Calculated properties

compound  system  functional  remark  result
NbCl5⁻ formation through loss of neutral H2O in DEA to gaseous NbCl5(OH2)  -  r2SCAN-D4//ωB97X-D3(BJ)  not checked against measurements  0 K thermochemical limit for the reaction -2.32 eV
CH3CH2CH* → CH3CH2C* + H* on Ir(111)  -  r2SCAN+rVV10//rev-vdW-DF2  not checked against measurements  ΔE of reaction with adsorbates at infinite separation -1.01 eV
Cu vacancy on Al/Cu-terminated D513 Cu2Al3(11-20)  ideal, unreconstructed surface  PBEsol + transition-state theory with r2SCAN vibrations  the same calculation in r2SCAN missed its lab check on pure metals' adatoms; this ideal face wouldn't be stable in equilibrium  log10[Dd (cm²/s)] along [001] at T = 300 °C -11.7; log10 [δ_sD_s (cm³/s)] along [001], 100 °C, stoichiometric compound -30.4; log10 [δ_sD_s (cm³/s)] along [001], 300 °C, stoichiometric compound -23.0; log10 [δ_sD_s (cm³/s)] along [001], 400 °C, stoichiometric compound -20.9
reaction of the Ga2O3 model cluster Ga(OH)2(H2O)-OGa(OH)2(H2O) with HF2⁻ and NH4⁺ in water that breaks the Ga–O bond  explicit solvation by 3 extra waters, 1 molar etchant in preassociated form, bond from metal to entering group formed first  PBE0-D3(BJ)/SMD//B3LYP-D4  this method missed its lab check; the metal has fewer neighbors than in many solids, so may react far more easily than its film; the metal may hold too few waters; ωB97M-V's barriers on metals are below measured ones; forms with a further bridge, which can be much lower, were left out  activation free energy at 25 °C (largest rise from the reactants or any earlier minimum) 30.8 kJ/mol; base-10 logarithm of the per-bond Eyring rate in s⁻¹ at 25 °C and a pre-associated etchant concentration of 1 mol L⁻¹ 7.4
bare Mo(110)  reaction MoO2Cl2 → MoOCl2* + O* at a full inhibitor layer of butanoic acid (bound by nPrCOOH → C4H7O* + O* + ½ H2; 3.9 per nm²), 1.54 nm² cell  r2SCAN+rVV10  the inhibitors move aside, over an unknown barrier  q_Bader of the reacting O atom at the transition state -1.12 e
amorphous Ga-Zn oxide (Ga:Zn = 1:2)  H on metal at an O vacancy holding two H (charge 0)  HSE06 on r2SCAN geometries  such values missed their lab check, which had only other elements; a learned potential made the glass; some sites include a lasting rearrangement of the glass  site-averaged ²H NMR quadrupolar coupling magnitude C_Q (4 sites) 0.065 MHz; smallest ²H NMR quadrupolar coupling magnitude C_Q in a set of 4 sites 0.044 MHz; upper end of the range of ²H C_Q magnitudes at 4 sites 0.103 MHz; 1σ spread in the magnitude of C_Q(²H) across 4 sites 0.026 MHz
the gas-phase dissociation SnHEt2 → SnHEt + C2H5  -  r2SCAN-D4//ωB97X-D3(BJ)  not checked against measurements  BDE at 0 K 1.48 eV
O adsorbed on clean Pt(111), coverage 15.0 nm⁻²  reaction H2O(g) → O(surface) + H2(g), lateral cell area of 0.80 nm²  RPBE//r2SCAN+rVV10  r2SCAN+rVV10 missed its lab check; a rebuilt layer, which a real surface needn't reach; r2SCAN+rVV10's magnetism here may be an artefact  mean energy of reaction for building up this coverage from zero 1.96 eV
(111) surface of silicon with every outermost atom terminated by a single hydrogen atom  etch step (*Si)SiHCl2 → *SiH + SiCl2(g) (SiCl2 leaving), periodic slab with a lateral area of 1.15 nm²  transition-state theory on HSE06-D3(BJ)//r2SCAN+rVV10 with a ωB97M-V cluster correction  r2SCAN+rVV10 missed its lab check on barriers  log10(k/s⁻¹) for barrier crossing at 25 °C -21.1; log10(k/s⁻¹) for barrier crossing at 250 °C -6.5; log10(k/s⁻¹) for barrier crossing at 600 °C 1.3
a vacancy of O at the 180° domain wall on (10-10) in wurtzite ZnO  the zigzag inversion boundary IDB*, charge +2, one defect per 101 Å² of wall  PBEsol on r2SCAN+rVV10 geometries  not checked against measurements; uncorrected for its images' field, which can attract the wall  defect–wall interaction energy, with attraction counted as positive 0.252 eV; abs(ΔE) between the two domains 0.000 eV
InGaZnO4 (amorphous)  O atom (of a hydroxyl; neighbours Ga at 1.83 Å (which has 4 O), Zn at 1.97 Å (4 O); H at 1.003 Å; 1.0 Å from the defect) at interstitial H (charge -1; as a hydroxyl; nearest metals Zn at 2.4 Å, Ga at 2.5 Å, Ga at 2.5 Å, In at 2.7 Å and Zn at 3.2 Å)  r2SCAN ΔSCF  a learned potential made the glass; metals trap two of the electrons, and in HSE06 such forms are almost never as stable as charge +1; includes a lasting rearrangement of the glass; without the cell's charged background, about 0.2 eV higher per unit of positive charge  oxygen 1s core-level binding energy minus its mean value in the film without defects 1.03 eV
F + Sn system (two neutral atoms in free space)  pair energy minus the sum of the isolated-atom energies, lowest state found  scalar-relativistic Hartree-Fock  not checked against measurements  interaction energy at a separation of 0.5 Å 905.4 eV; interaction energy at a separation of 0.6 Å 509.8 eV; interaction energy at a separation of 0.7 Å 302.1 eV; interaction energy at a separation of 0.8 Å 187.5 eV; interaction energy at a separation of 0.9 Å 120.2 eV; interaction energy at a separation of 1 Å 76.31 eV